SevenNet-0+D3(BJ) (machine-learned potential) predicts that CaTiF₅ [#15] has an enthalpy of formation of -3.55 eV/atom.
DFT-LDA gives Y₂Ir₃Ga [#166] (remark: doubtful: it includes the strain energy of another functional's geometry) an enthalpy of formation of -0.85 eV/atom.
HSE06 hybrid DFT gives Rb₂TeBr₄I₂ [#87] an enthalpy of formation of -1.08 eV/atom.
DFT (PBEsol) predicts that lithium orthothiophosphate [#217] has an enthalpy of formation of -0.92 eV/atom.